Calculated properties

| crystal | space group | case | functional | remark | result |
|---|---|---|---|---|---|
| gaseous tris(dimethylamido)aluminium (Al(NMe2)3) | - | C atom (bonded to 3 H and N; one of 6 alike), gas phase, single molecule | RPBE ΔSCF on r²SCAN+rVV10 geometries | its lab check passed, but lacked some of these elements | binding energy E_b of the carbon 1s level with respect to the vacuum level on a scale anchored to one measured peak 290.97 eV; C 1s chemical shift referenced to the carbon atom bonded to 4 H in the free CH₄ molecule 0.13 eV |
| amorphous SiO₂ with 4.1 OH/nm² | - | reaction [C2H3O2]* + Ru(EtCp)(dmpd) → dmpd* + [C2H3O2]Ru(EtCp) (Ru(EtCp)(dmpd) = (2,4-dimethylpentadienyl)(ethylcyclopentadienyl)ruthenium) at a full inhibitor layer of acetic acid (bound by AcOH + OH* → C2H3O2* + H2O; 3.4 per nm²), less one molecule per cell,, A = 1.45 nm², P = 10 Pa | transition-state theory on rev-vdW-DF2//r²SCAN+rVV10 | not checked against measurements; a higher saddle may lie on the way; from a constrained structure, not a true saddle; one patch of a glass that a learned potential made; the slab has a lower form; with estimated vibrations | lg(r_net / s⁻¹) per site, competing pathways excluded, T = 150 °C -44.8; lg(r_net / s⁻¹) per site, competing pathways excluded, T = 250 °C -36.5; lg(r_net / s⁻¹) per site, competing pathways excluded, T = 350 °C -30.9 |
| reaction Ni(iPr-amd)2(g) + Si2H6(g) → NiSi2(s) + 2 CH3CH(CH3)NC(CH3)NC(CH3)CH3(g) + 4 H2(g) | - | iPr-amd: N,N'-diisopropylacetamidinate | ωB97M(2) with measured sublimation enthalpies and rev-vdW-DF2's formation energy of the solid | the same calculation in ωB97M-V missed its lab check | reaction enthalpy ΔH at T = 298 K -0.72 eV |
| bare Cu(111) surface | - | one impact of a neutral 15 eV Ar atom, incident perpendicular to a 0 K slab, targeted 0.1 Å from the uppermost Cu atom, undeflected path passing 0.10 Å from a top Cu atom and 1.36 Å from one 2.1 Å below the top | r²SCAN molecular dynamics | one trajectory, not a mean | max. Ar depth relative to the highest host atom (positive below, negative above) -1.34 angstrom; minimum projectile–Cu distance along the trajectory 1.50 angstrom; largest recoil energy imparted to any one copper atom of the target 10.04 eV |
| gas-phase reaction Hf(N(CH3)2)3Cp → Hf(N(CH3)2)3 + Cp | - | - | r²SCAN+rVV10//PBE0-D3(BJ) | not checked against measurements | Δ_rH(298 K) 401.9 kJ/mol |
| SiCl₃N(C(CH₃)(NCH₃))(CH₃) at the Si-terminated CoSi₂ (111) surface | - | - | optB88-vdW//rev-vdW-DF2 | the same calculation in rev-vdW-DF2 missed its lab check; a lower, chelated state may have been missed | adsorption energy ΔE_ads (exothermic negative) -0.75 eV; formation energy referenced to gas-phase CH₄, NH₃, SiH₄, HCl and H₂ 0.56 eV |
| C | Fd-3m | interstitial Mg, neutral | r²SCAN + T-matrix and Boltzmann transport | this method missed its lab check | defect concentration n_d that lowers κ_L by 10% at room temperature 1e+18 per cm³; defect concentration n_d that lowers κ_L by 50% at room temperature 1.3e+19 per cm³ |
| bare W(110) surface | - | WCl5 adsorbed on a full inhibitor layer of butanethiol (bound by BuSH → C4H9* + S* + ½ H2; 2.7 per nm²), less one molecule per cell,, cell footprint 1.48 nm² | transition-state theory on optB88-vdW//r²SCAN+rVV10 | not checked against measurements; with estimated vibrations | Arrhenius desorption activation energy of the intact molecule at 400 °C 4.45 eV; log10 of the molecular desorption rate constant in s⁻¹ at 250 °C -25.3; log10 of the molecular desorption rate constant in s⁻¹ at 400 °C -15.7; log10 of the molecular desorption rate constant in s⁻¹ at 550 °C -9.7 |
| amorphous 2:1:1 indium-gallium-zinc oxide | - | O atom (neighbours In at 2.17 Å (which has 6 O), In at 2.18 Å (5 O), In at 2.19 Å (5 O), In at 2.24 Å (6 O)), quenched sample no. 3, free of defects, convolved with a 1 eV broadening function, energies calibrated on the observed peak of ZnO | LAK with a full core hole on r²SCAN geometries | not checked against measurements; a learned potential made the glass | O K-edge absorption cross section at the 1st of 5 peaks 0.83 Mb; O K-edge XANES peak height (absolute cross section, 2nd of 5 peaks) 0.75 Mb; σ_abs at the 3rd of 5 O K-edge peaks 0.81 Mb; absolute height of the 4th of 5 oxygen K-edge XAS peaks 0.34 Mb; absolute height of the 5th of 5 oxygen K-edge XAS peaks 0.33 Mb |
| HfO₂/SiO₂/Si(001) | - | O atom (bonded to 2 Si at 1.62 to 1.69 Å with an angle of 140°; 3.4 Å from the defect's centre; 1.0 Å into the amorphous SiO2 from the Si/SiO2 interface at the channel's upper face) at a Si dangling bond (backed by three Si) (charge -1; 0.2 Å into the Si from the Si/SiO2 interface at the channel's upper face) in a stack | r²SCAN ΔSCF on HSE06 geometries | atoms' shifts narrowly missed their lab check; one small model of the interface | O 1s CLS vs. the same atom with the defect absent -0.53 eV |
| baddeleyite (O₂Zr) | - | interstitial fluorine, at the chemical-potential limit giving the lowest formation energy, Δμ(F) = -2.81 eV (elemental reference) | r²SCAN with HSE06 band edges | a lower state may be missing; not checked against measurements | formation energy in the +2 charge state with the Fermi level at the valence band maximum -0.28 eV; formation energy in the -1 charge state with the Fermi level at the valence band maximum 3.89 eV; defect formation energy E^f for a mid-gap Fermi level 1.29 eV |
| orthorhombic RhSi | Pnma | nickel atom occupying a rhodium lattice site | RPBE + defect scattering theory | not checked against measurements; only the initial slope, as a whole at.% may add far less | average residual resistivity per at.% over crystal directions, dilute limit 52.2 μΩ cm per at.% |
| a-InZnO (In:Zn = 1:3) | - | O atom (bonded to 1 In and 3 Zn; 3.31 Å from the defect) at an O vacancy (charge 0; the missing O was bonded to 4 Zn; nearest metals Zn at 1.5 Å, Zn at 1.9 Å, Zn at 2.2 Å, Zn at 2.3 Å and Zn at 3.3 Å) | r²SCAN | such values missed their lab check; a learned potential made the glass; includes a lasting rearrangement of the glass | ¹⁷O NMR quadrupolar coupling parameter C_Q 2.70 MHz; asymmetry parameter η of the electric field gradient tensor 0.20 |
| a-InGaO (In:Ga = 1:2) | - | O atom (of those within 4 Å) whose 1s level changes most at an O vacancy holding one H (charge +1) | LAK ΔSCF on r²SCAN geometries | not checked against measurements; a learned potential made the glass; some sites include a lasting rearrangement of the glass | site-to-site variation (1σ) in the O 1s core-level shift across 6 sites 0.37 eV |
| H₂SO₅-induced oxidation in water of the Ge–Si linkage in a Ge(SiH₃)(OH)₂–SiH₃ cluster representing SiGe | - | stepwise oxidation mechanism, with 3 additional explicit waters, etchant as a preformed complex at 1 M | PBE0-D3(BJ)/SMD//B3LYP-D4 | this method missed its lab check | reactant-complex free energy at 25 °C, referenced to the free reactants -0.6 kJ/mol; ΔG at 25 °C from the separated reactants to the first transition state (Ge–O bond formation with hydrogen transfer) 40.1 kJ/mol; Gibbs free energy of the intermediate (adduct) relative to the separated reactants at 25 °C 12.6 kJ/mol; Gibbs free energy of TS2 (Si–O bond formation, Ge–Si and O–O bond cleavage, H transfer) relative to the separated reactants at 25 °C 78.5 kJ/mol; Gibbs free energy change from the separated reactants to the product complex at 25 °C -444.9 kJ/mol |
| MeCp adlayer on the Pt(111) surface | - | 1.69 nm² of surface per periodic cell | RPBE//rev-vdW-DF2 | not checked against measurements | E_f per adsorbate at 0.6 nm⁻² (average, referenced to CH₄(g) and H₂(g)) 6.65 eV; E_f per adsorbate at 1.2 nm⁻² (average, referenced to CH₄(g) and H₂(g)) 6.80 eV; E_f per adsorbate at 1.8 nm⁻² (average, referenced to CH₄(g) and H₂(g)) 6.93 eV; E_f per adsorbate at 2.4 nm⁻² (average, referenced to CH₄(g) and H₂(g)) 7.08 eV; E_f per adsorbate at 3.0 nm⁻² (average, referenced to CH₄(g) and H₂(g)) 7.68 eV; E_f per adsorbate at 4.1 nm⁻² (average, referenced to CH₄(g) and H₂(g)) 8.14 eV |
| β-ZrF₄(100) with one added ZrF₄ unit | - | reaction Zr(CH3)* + 3 F* → ZrF3(CH3)(g) at the added Zr atom (originally bonded to 6 F), simulation cell with a 1.54 nm² cross-section parallel to the surface | HSE06-D3(BJ)//r²SCAN+rVV10 | not checked against measurements | E_des of the etch product 1.65 eV |
| an isolated pair of neutral Ar and Cr atoms | - | lowest electronic state found, head-on collision, by centre-of-mass energy | scalar-relativistic r²SCAN | not checked against measurements | internuclear separation at closest approach for E = 1000 eV 0.4779 angstrom; internuclear separation at closest approach for E = 3000 eV 0.3177 angstrom |
| InGaZnO₄ quenched into the amorphous state at 3 K ps⁻¹ | - | metal atom (of those within 4 Å) whose 1s level changes most at an O vacancy (charge +2) | HSE06 ΔSCF on r²SCAN geometries | not checked against measurements; a learned potential made the glass; some sites include a lasting rearrangement of the glass | 1σ width of the In 3d core-level shift (CLS) distribution for the 11 sites where that species is In 0.29 eV; 1σ width of the Zn 2p core-level shift (CLS) distribution for the 11 sites where that species is Zn 0.30 eV |
| cubic Ir | Fm3̄m | loosely packed step along the [112̄] direction on the (111) facet, no reconstruction, monolayer-high, from the (243) vicinal surface with 8.1 Å wide terraces | r²SCAN+rVV10 on rescaled PBEsol geometries | such dipoles came out smaller than the few measured ones | dipole moment per step-edge period μ_step (positive for a work function decrease) 0.370 D |
| amorphous 2:2:1 indium-gallium-zinc oxide | - | O atom (bonded to 2 In and 1 Ga at 1.84 to 2.09 Å), sample 8, generated by quenching, no defect introduced | r²SCAN | such values missed their lab check; a learned potential made the glass | ¹⁷O NMR quadrupolar coupling parameter C_Q 4.68 MHz; asymmetry parameter η of the electric field gradient tensor 0.26 |
| an isolated pair of neutral Cl and Co atoms | - | lowest electronic state found, head-on collision, by centre-of-mass energy | scalar-relativistic Hartree-Fock | not checked against measurements | internuclear separation at closest approach for E = 1000 eV 0.4793 angstrom; internuclear separation at closest approach for E = 3000 eV 0.3218 angstrom |
| the gas-phase dissociative ionization e⁻ + CoCl2(AsH3) → CoCl(AsH3) + Cl⁺ + 2 e⁻ | - | - | PBE0-D3(BJ)//ωB97X-D3(BJ) | not checked against measurements | thermochemical reaction threshold ΔE(0 K) 16.57 eV |
| Ar + Sr system (two neutral atoms in free space) | - | lowest-energy state found, zero impact parameter, as a function of c.m. collision energy | scalar-relativistic ωB97M-V | not checked against measurements | internuclear separation at closest approach for E = 1 eV 2.500 angstrom; internuclear separation at closest approach for E = 3 eV 2.147 angstrom; internuclear separation at closest approach for E = 10 eV 1.788 angstrom; internuclear separation at closest approach for E = 30 eV 1.454 angstrom; internuclear separation at closest approach for E = 100 eV 1.094 angstrom; internuclear separation at closest approach for E = 300 eV 0.809 angstrom |